formula & symmetry & system & theory & remark & result \\
\hline
Sr2Ge3O8 & C2/m & Li incorporated on the Sr sublattice & r2SCAN with HSE06 band edges & - & unpaired electrons (charge +2) 1; unpaired electrons (charge +1) 0.00; unpaired electrons (charge 0) 1; unpaired electrons (charge -1) 0.00 \\
MgAg2SiSe3S & Cm & missing S atom & r2SCAN with HSE06 band edges & - & unpaired electrons (charge +2) 0.00; unpaired electrons (charge 0) 0.00; unpaired electrons (charge -1) 1 \\
In4HgP4S & R3m & Eu incorporated on the Hg sublattice & r2SCAN+rVV10 with HSE06 band edges & - & unpaired electrons (charge 0) 7 \\
GeS2 & I-42d & Cl incorporated on the S sublattice & r2SCAN with HSE06 band edges & - & unpaired electrons (charge +1) 0.00; unpaired electrons (charge 0) 1; unpaired electrons (charge -1) 0.00 \\
monoclinic TaLaO4 & - & W incorporated on the Ta sublattice & r2SCAN with HSE06 band edges & - & unpaired electrons (charge +1) 0.00; unpaired electrons (charge 0) 1; unpaired electrons (charge -1) 2; unpaired electrons (charge -2) 3 \\
AlAgSiSe4 & I-4 & Se-on-Al antisite defect & r2SCAN+rVV10 with HSE06 band edges & further charges may be stable & unpaired electrons (charge +1) 0.00; unpaired electrons (charge 0) 1; unpaired electrons (charge -1) 0.00; unpaired electrons (charge -3) 0.00 \\
Pd5Sr6O15 & C2 & Cl incorporated on the O sublattice, Wyckoff site 4c, atomic coordinates 0.14, 0.85, 0.85 & r2SCAN with HSE06 band edges & further charges may be stable & unpaired electrons (charge +1) 0.00; unpaired electrons (charge 0) 1 \\
rocksaline MoMgN2 & - & Mg-on-Mo antisite defect & r2SCAN with HSE06 band edges & - & unpaired electrons (charge -1) 1; unpaired electrons (charge -2) 0.00 \\
rutile GeO2 & P42/mnm & S incorporated on the O sublattice & r2SCAN with HSE06 band edges & further charges may be stable & unpaired electrons (charge +1) 1; unpaired electrons (charge 0) 0.00 \\
La2GeI2 & R-3m & V on La's site & r2SCAN+rVV10 with HSE06 band edges & further charges may be stable & unpaired electrons (charge +2) 0.00; unpaired electrons (charge +1) 1; unpaired electrons (charge 0) 2; unpaired electrons (charge -1) 3 \\
chalcopyrite InAgTe2 & - & Ni incorporated on the In sublattice & r2SCAN+rVV10 with HSE06 band edges & - & unpaired electrons (charge 0) 3; unpaired electrons (charge -1) 2 \\
Al2InAs3 & Cc & missing As atom, at (0.14, 0.09, 0.39), Wyckoff 4a & r2SCAN+rVV10 with HSE06 band edges & - & unpaired electrons (charge +1) 0.00; unpaired electrons (charge 0) 1; unpaired electrons (charge -1) 0.00; unpaired electrons (charge -2) 1; unpaired electrons (charge -3) 0.00 \\
Ba2AsSe3Br & Pnma & K incorporated on the Ba sublattice, Wyckoff site 4c, atomic coordinates 0.13, 0.25, 0.14 & r2SCAN+rVV10 with HSE06 band edges & further charges may be stable & unpaired electrons (charge 0) 1; unpaired electrons (charge -1) 0.00 \\
breyite (CaSiO3) & - & interstitial Si & r2SCAN with HSE06 band edges & - & unpaired electrons (charge +4) 0.00; unpaired electrons (charge +2) 0.00; unpaired electrons (charge 0) 0.00; unpaired electrons (charge -1) 1; unpaired electrons (charge -2) 0.00 \\
Hf3GeO8 & P-43m & F on O's site, site 4e at 0.7 0.7 0.7 & r2SCAN with HSE06 band edges & - & unpaired electrons (charge +1) 0.00; unpaired electrons (charge 0) 1 \\
ZrPO4F & C2/c & missing O atom, 8f lattice site located at 0.16, 0.01, 0.41 & r2SCAN with HSE06 band edges & - & unpaired electrons (charge +2) 0.00; unpaired electrons (charge 0) 0.00; unpaired electrons (charge -1) 1 \\
ordered Mg0.75Zn0.25Se & P-43m & missing Se atom & r2SCAN+rVV10 with HSE06 band edges & further charges may be stable & unpaired electrons (charge +2) 0.00; unpaired electrons (charge 0) 0.00; unpaired electrons (charge -1) 1 \\
SrLaMgTaO6 & Pc & Ti on Ta's site & r2SCAN with HSE06 band edges & - & unpaired electrons (charge +1) 0.00; unpaired electrons (charge 0) 1; unpaired electrons (charge -1) 0.00; unpaired electrons (charge -2) 1 \\
B-Ta2O5 & - & Al incorporated on the Ta sublattice & r2SCAN with HSE06 band edges & further charges may be stable & unpaired electrons (charge 0) 0.00; unpaired electrons (charge -1) 1; unpaired electrons (charge -2) 0.00 \\
double perovskite MoMgBa2O6 & - & missing Mo atom & r2SCAN with HSE06 band edges & - & unpaired electrons (charge -2) 0.00; unpaired electrons (charge -5) 1; unpaired electrons (charge -6) 0.00 \\
ordered MoSe0.5S1.5 & P-6m2 & missing S atom, Wyckoff site 2g, x = 0, y = 0, z = 0.31 & r2SCAN+rVV10 with HSE06 band edges & - & unpaired electrons (charge 0) 0.00; unpaired electrons (charge -1) 1; unpaired electrons (charge -2) 0.00 \\
GaMg2AgS4 & I-42m & Al incorporated on the Mg sublattice & r2SCAN with HSE06 band edges & further charges may be stable & unpaired electrons (charge +1) 0.00; unpaired electrons (charge 0) 1 \\
Ag3K3As2 & R-3m & missing As atom & r2SCAN+rVV10 with HSE06 band edges & - & unpaired electrons (charge +1) 0.00; unpaired electrons (charge 0) 1 \\
ordered Hf0.5Zr0.5O2 & Cmmm & Ge incorporated on the Zr sublattice & r2SCAN with HSE06 band edges & - & unpaired electrons (charge +1) 1; unpaired electrons (charge 0) 0.00; unpaired electrons (charge -2) 0.00 \\